r²SCANh predicts that orthorhombic TcB3O8 (P212121, #19) has a net magnetic moment μ of 0.00 μB/atom.
r²SCAN+rVV10 predicts that double perovskite WCa3O6 has a net magnetic moment μ of 0.00 μB/atom.
DFT-r2SCAN gives orthorhombic BiAuNb4Ta2 (Cmcm, #63) a net magnetic moment μ of 0.00 μB/atom.
r²SCAN+rVV10 gives tetragonal MoTa2As (P4/nmm, #129) a net magnetic moment μ of 0.00 μB/atom.
HSE06+D3 gives zinc-blende CdSe a net magnetic moment μ of 0.00 μB/atom.
DFT-r2SCAN predicts that rhombohedral Hf27Li9N32 (R-3m, #166) has a net magnetic moment μ of 0.00 μB/atom.
DFT-r2SCAN predicts that trigonal YGeTe3 (P-31c, #163) has a net magnetic moment μ of 0.00 μB/atom.
r²SCAN+rVV10 predicts that monoclinic SnSrSe2 (P21/c, #14) has a net magnetic moment μ of 0.00 μB/atom.
DFT-r2SCAN predicts that rhombohedral Pb2ZnHf4C2 (R3m, #160) has a net magnetic moment μ of 0.00 μB/atom.
HSEsol predicts that tetragonal Sn2Ge5Si (I-4, #82) has a net magnetic moment μ of 0.00 μB/atom.
r²SCAN+rVV10 predicts that cubic SnInIr (F-43m, #216) has a net magnetic moment μ of 0.00 μB/atom.
DFT-r2SCAN predicts that trigonal AlFe4Ta3Sb2 (P3m1, #156) has a net magnetic moment μ of 0.00 μB/atom.
HSEsol gives trigonal ScAuMg2O4 (P-3m1, #164) a net magnetic moment μ of 0.00 μB/atom.
r²SCAN+rVV10 predicts that PtAg2 (Cmcm) has a net magnetic moment μ of 0.00 μB/atom.
r²SCAN+rVV10 gives Sr3SiO5 (P4/ncc) a net magnetic moment μ of 0.00 μB/atom.
r²SCAN+rVV10 gives antiperovskite Ca3SnO (Pm-3m) a net magnetic moment μ of 0.00 μB/atom.
r²SCAN+rVV10 gives alpha-La2S3 a net magnetic moment μ of 0.00 μB/atom.
DFT-r2SCAN gives trigonal Th2KN3 (P-3m1, #164) a net magnetic moment μ of 0.00 μB/atom.
DFT-r2SCAN gives Fe7Pt24 (Pm-3m) a net magnetic moment μ of 0.77 μB/atom.
DFT-r2SCAN gives tetragonal Zn2CoZr (I4/mmm, #139) a net magnetic moment μ of 0.00 μB/atom.
DFT-r2SCAN gives Ni26Pt5AuGe31B (Pm) a net magnetic moment μ of 0.00 μB/atom.
DFT-r2SCAN gives hexagonal GaCu2 (P-62m, #189) a net magnetic moment μ of 0.00 μB/atom.
DFT-r2SCAN gives tetragonal TcIn30TlO32 (P4mm, #99) (remark: the magnetic order is undecided) a net magnetic moment μ of 0.06 μB/atom.
r²SCAN+rVV10 predicts that monoclinic Tc9CrAs19Te (Pm, #6) has a net magnetic moment μ of 0.19 μB/atom.